We ran r²SCAN+rVV10 on Ca2Ba2Sb2F [I4/mmm] and found that its absorptive part of the interband relative permittivity at 0.5 eV is 1.6, its absorptive part of the interband relative permittivity at 0.75 eV is 0.97, its absorptive part of the interband relative permittivity at 1 eV is 3.4, its absorptive part of the interband relative permittivity at 1.25 eV is 3.6, its absorptive part of the interband relative permittivity at 1.5 eV is 4.8 and its absorptive part of the interband relative permittivity at 2 eV is 3.8.
When La8Sb3PTe4 [R-3m] is calculated with r²SCAN+rVV10, the absorptive part of the interband relative permittivity at 0.5 eV is 11, the absorptive part of the interband relative permittivity at 0.75 eV is 4.7, the absorptive part of the interband relative permittivity at 1 eV is 2.0, the absorptive part of the interband relative permittivity at 1.25 eV is 1.1, the absorptive part of the interband relative permittivity at 1.5 eV is 1.0 and the absorptive part of the interband relative permittivity at 2 eV is 4.5.
We ran r2SCAN on NbWIrPt intermetallic [Pmmm] and found that its absorptive part of the interband relative permittivity at 0.5 eV is 33, its absorptive part of the interband relative permittivity at 0.75 eV is 27, its absorptive part of the interband relative permittivity at 1 eV is 23, its absorptive part of the interband relative permittivity at 1.25 eV is 23, its absorptive part of the interband relative permittivity at 1.5 eV is 28 and its absorptive part of the interband relative permittivity at 2 eV is 34.
We ran r2SCAN on Hf2NbMn intermetallic [P4/mmm] and found that its absorptive part of the interband relative permittivity at 0.5 eV is 94, its absorptive part of the interband relative permittivity at 0.75 eV is 66, its absorptive part of the interband relative permittivity at 1 eV is 46, its absorptive part of the interband relative permittivity at 1.25 eV is 31, its absorptive part of the interband relative permittivity at 1.5 eV is 24 and its absorptive part of the interband relative permittivity at 2 eV is 14.
When VNi9Si2 [P4/mmm] is calculated with r2SCAN, the absorptive part of the interband relative permittivity at 3 eV is 13 and the absorptive part of the interband relative permittivity at 5 eV is 7.4.
We ran r2SCAN on ScRuIrAl intermetallic [F-43m] and found that its absorptive part of the interband relative permittivity at 3 eV is 8.9 and its absorptive part of the interband relative permittivity at 5 eV is 16.
We ran r2SCAN on the lanthanum nickel germanide La2NiGe [Pnma] and found that its absorptive part of the interband relative permittivity at 3 eV is 12 and its absorptive part of the interband relative permittivity at 5 eV is 8.4.
We ran r2SCAN on SrLa2Ge6 [P6/mmm] and found that its absorptive part of the interband relative permittivity at 0.5 eV is 35, its absorptive part of the interband relative permittivity at 0.75 eV is 35, its absorptive part of the interband relative permittivity at 1 eV is 43, its absorptive part of the interband relative permittivity at 1.25 eV is 37, its absorptive part of the interband relative permittivity at 1.5 eV is 26 and its absorptive part of the interband relative permittivity at 2 eV is 19.
We ran r2SCAN on the palladium gold sulfide Pd4AuS [C2/c] and found that its absorptive part of the interband relative permittivity at 3 eV is 13 and its absorptive part of the interband relative permittivity at 5 eV is 6.0.
We ran r2SCAN on Ni4AuAl5 intermetallic [P4/mmm] and found that its absorptive part of the interband relative permittivity at 0.5 eV is 35, its absorptive part of the interband relative permittivity at 0.75 eV is 9.1, its absorptive part of the interband relative permittivity at 1 eV is 4.2, its absorptive part of the interband relative permittivity at 1.25 eV is 4.3, its absorptive part of the interband relative permittivity at 1.5 eV is 5.8 and its absorptive part of the interband relative permittivity at 2 eV is 17.
When BaAgAuBi2 intermetallic [P21/m] is calculated with r²SCAN+rVV10, the absorptive part of the interband relative permittivity at 3 eV is 12 and the absorptive part of the interband relative permittivity at 5 eV is 6.6.
When ScZrAu2Zn2 intermetallic [P-3m1] is calculated with r2SCAN, the absorptive part of the interband relative permittivity at 3 eV is 10 and the absorptive part of the interband relative permittivity at 5 eV is 11.
When Sc2Fe3Pt intermetallic [P63/mmc] is calculated with r2SCAN, the absorptive part of the interband relative permittivity at 0.5 eV is 53, the absorptive part of the interband relative permittivity at 0.75 eV is 67, the absorptive part of the interband relative permittivity at 1 eV is 53, the absorptive part of the interband relative permittivity at 1.25 eV is 37, the absorptive part of the interband relative permittivity at 1.5 eV is 29 and the absorptive part of the interband relative permittivity at 2 eV is 18.
When Ba2Ca3Rh2 [C2/m] is calculated with r2SCAN, the absorptive part of the interband relative permittivity at 3 eV is 9.1 and the absorptive part of the interband relative permittivity at 5 eV is 2.6.
We ran r2SCAN on Ba3Ni4In4 intermetallic [I-43m] and found that its absorptive part of the interband relative permittivity at 3 eV is 8.9 and its absorptive part of the interband relative permittivity at 5 eV is 5.3.
We ran r2SCAN on La4Ni2Ru intermetallic [I-42d] and found that its absorptive part of the interband relative permittivity at 3 eV is 16 and its absorptive part of the interband relative permittivity at 5 eV is 5.8.